DFT results

According to RPBE, an ordered alloy with Sn substituting for 1 of 16 Si atoms in elemental silicon [Fd-3m] (neutral Si15Sn cell of symmetry F-43m, in shear on (111) along [11-2], other stresses relaxed) has a Cauchy shear stress τ under 21% shear deformation of 6.37 GPa, a Cauchy shear stress τ under 24.5% shear deformation of 6.65 GPa, a Cauchy shear stress τ under 28% shear deformation of 6.83 GPa, a Cauchy shear stress τ under 31.5% shear deformation of 6.85 GPa and a Cauchy shear stress τ under 35% shear deformation of 6.61 GPa.
At the RPBE level, germanium [Fd-3m] (in shear on (111) along [-1-12], other stresses relaxed) shows a Cauchy shear stress τ under 21% shear deformation of 7.11 GPa.